DFT results

We ran DFT-HSE06 on Ca2SbN3 (space group C2/c) and found that its maximum zone-centre vibrational frequency of the computational cell is 680.6 cm⁻¹.

When YMnCoGe2 (space group F222) is calculated with PET-OMat-S (machine-learned potential), the maximum zone-centre vibrational frequency of the computational cell is 285.6 cm⁻¹.

We ran MACE-MPA-0 (machine-learned potential) on Ag$_{2}$HgSiSe$_{4}$ (space group Pmn2$_{1}$, #31) and found that its maximum zone-centre vibrational frequency of the computational cell is 372.4 cm⁻¹.

We ran DFT-PBEsol on Ca2TeO (space group P4/mmm) and found that its maximum zone-centre vibrational frequency of the computational cell is 311.4 cm⁻¹.

We ran DFT-PBEsol on SrCuF$_{4}$ (space group I4/mcm, #140) and found that its maximum zone-centre vibrational frequency of the computational cell is 486.1 cm⁻¹ and its largest on-site spin moment is 0.709 μ_B.

We ran MACE-MPA-0 (machine-learned potential) on CuGaW$_{2}$O$_{8}$ (space group C2/c, #15) and found that its maximum zone-centre vibrational frequency of the computational cell is 780.8 cm⁻¹.

We ran DFT-r2SCAN on ordered Rb$_{0.5}$K$_{0.5}$ClF (space group Cmcm, #63) and found that its maximum zone-centre vibrational frequency of the computational cell is 431.4 cm⁻¹ and its ΔH$_{mix}$ relative to RbClF (I4/mmm) and KClF (I4/mmm) is 6.283 meV per atom.

When chalcopyrite ZnGeAs$_{2}$ (space group I$\bar{4}$2d, #122) is calculated with DFT-r2SCAN, the maximum zone-centre vibrational frequency of the computational cell is 271.7 cm⁻¹.